DFT (PBEsol) gives BAlIn2N3P (Amm2) a bulk modulus of 146 GPa.
DFT-LDA predicts that CaSn2Sb (P4/mmm) has a bulk modulus of 53 GPa.
MACE-MPA-0 (machine-learned potential) gives NbRuIr (P63/mmc) a bulk modulus of 313 GPa.
PET-OMat-S (machine-learned potential) gives NaRhTe2 (R-3m) a bulk modulus of 31 GPa.
DFT (PBEsol) gives Ca2IrH5 (I4mm) a bulk modulus of 55 GPa.
rVV10 gives GeSnS2Se2 (Cm) a bulk modulus of 37 GPa.
PET-OMat-S (machine-learned potential) predicts that Ca3Mg3Ag2Au4 (Cm) has a bulk modulus of 40 GPa.
SevenNet-l3i5 (machine-learned potential) gives Al2In2SnO8 (C2/m) a bulk modulus of 127 GPa.
SevenNet-l3i5 (machine-learned potential) gives HfTaB4 (Pmmm) a bulk modulus of 274 GPa.
PET-OMat-S (machine-learned potential) predicts that AlVO4 (aluminum orthovanadate) (F-43m) has a bulk modulus of 96 GPa.
optB88-vdW predicts that AgTlSnCl6 (P312) has a bulk modulus of 19 GPa.
PET-OMat-S (machine-learned potential) gives Na2LaSbTe4 (P2/m) a bulk modulus of 27 GPa.
DFT (PBEsol) gives LaPdGe2Si (I4mm) a bulk modulus of 106 GPa.
DFT (PBEsol) gives CdMg5S4Te2 (P3m1) a bulk modulus of 48 GPa.
DFT (PBEsol) predicts that Ba5Au2O8 (I4/mmm) has a bulk modulus of 90 GPa.
DFT (PBEsol) predicts that TiNbCN (Pmma) has a bulk modulus of 304 GPa.
HSE06 hybrid DFT gives PdCuSbO (P4/nmm) a bulk modulus of 55 GPa.
PET-OMat-S (machine-learned potential) predicts that Mg2Rh (P-3m1) has a bulk modulus of 80 GPa.
SevenNet-0 (machine-learned potential) gives Cd6TeS4Se (Cm) a bulk modulus of 45 GPa.
MACE-MPA-0 (machine-learned potential) gives FeGa (P6/mmm) a bulk modulus of 128 GPa.
HSEsol predicts that Nb2Ru (I4/mmm) has a bulk modulus of 252 GPa.
PET-MAD-S 1.6 (machine-learned potential) gives MgLi2SiSe4 (Pmn21) a bulk modulus of 35 GPa.
MACE-MPA-0 (machine-learned potential) gives TiPtCuAl (F-43m) a bulk modulus of 164 GPa.
HSE06 hybrid DFT predicts that η-Ti3N2 (R-3m) has a bulk modulus of 236 GPa.
DFT (PBEsol) predicts that La4Au2O (I4/mmm) has a bulk modulus of 75 GPa.
PET-OMAD-S (machine-learned potential) gives Li4BaSb2 (R-3m) a bulk modulus of 31 GPa.
DFT (PBEsol) predicts that AlGa3N2P2 (P3m1) has a bulk modulus of 111 GPa.
DFT (PBEsol) predicts that HfCuAl (P4/nmm) has a bulk modulus of 122 GPa.
PET-OMat-S (machine-learned potential) predicts that VZrCN (R3m) has a bulk modulus of 251 GPa.
HSE06 hybrid DFT predicts that TaZn (P4/mmm) has a bulk modulus of 161 GPa.
r2SCAN meta-GGA gives GeSiO4 (Cmmm) a bulk modulus of 283 GPa.
MACE-MPA-0 (machine-learned potential) predicts that Ca2PbSnO6 (P21/c) has a bulk modulus of 134 GPa.